DFT results

Compound & Symmetry & Case & Theory & Remark & Result \\
\hline
ZrTa₂HfSi₄ & Pmm2 & - & MS2 & - & average DOS within approximately ±0.2 eV of the Fermi level 0.421 states/eV per atom \\
MoZrS₄ & P-6m2 & uniaxial strain ∥ [0001]: +1.6%, transverse dimensions constant & PBE+D3(BJ) & doubtful & average DOS within approximately ±0.2 eV of the Fermi level 0.163 states/eV per atom \\
Ti₂Hf₃N₅ & R-3m & (0001) plane strained biaxially by -2.25%, remaining dimensions unchanged & GGA-PBEsol & - & average DOS within approximately ±0.2 eV of the Fermi level 0.320 states/eV per atom; mean biaxial stress (tension positive) -16.57 GPa \\
Si₅CGe₄ & R3m & uniaxial strain ε = +1% along [0001] & MS2 & - & average DOS within approximately ±0.2 eV of the Fermi level 0.039 states/eV per atom \\